CoAu4Ni2Cu in P4mm, tetragonal
functional: EAM (force field)
B0: 145 GPa

ordered TiTa0.5Nb0.5NiAl5 in I4/mmm, tetragonal
functional: DFT-r2SCAN
B0: 132 GPa

Ag2Zn3Ga3 in R32, rhombohedral
functional: PET-OMat-S (machine-learned potential)
B0: 67 GPa

Li2CdSnS4 in I-42m, tetragonal
functional: SevenNet-0 (machine-learned potential)
B0: 34 GPa

Rb2LiAuH6 in I4/mmm, tetragonal
functional: DFT-r2SCAN
B0: 15 GPa

Sb2O2Te in I4/mmm, tetragonal
functional: DFT-PBEsol
B0: 84 GPa

Ba2GaNbO6 in Fm-3m, cubic
functional: MACE-MPA-0 (machine-learned potential)
B0: 141 GPa

SrV2O4 in Cmcm
functional: DFT-r2SCAN
B0: 180 GPa

KMoOsO6 in P312
functional: PET-OMat-S (machine-learned potential)
B0: 48 GPa

Ba2Ga7Sn in P-4m2, tetragonal
functional: PET-OMat-S (machine-learned potential)
B0: 42 GPa

ordered Mg0.25Zn0.75S0.5Se0.5 in Pmm2, orthorhombic, in the CdZn3S2Se2 lattice
functional: DFT-r2SCAN
B0: 60 GPa

NaCaTlGe in F-43m, cubic
functional: rev-vdW-DF2
B0: 34 GPa

Ag7Au in C2/m, monoclinic
functional: DFT-r2SCAN
B0: 109 GPa

Cd4SnO5 in I4/mmm
functional: MACE-MPA-0 (machine-learned potential)
B0: 107 GPa

FeCo3 in I4/mmm, tetragonal
functional: DFT-r2SCAN
B0: 201 GPa

Ni3Co2 in C2/c, monoclinic
functional: MACE-MPA-0 (machine-learned potential)
B0: 212 GPa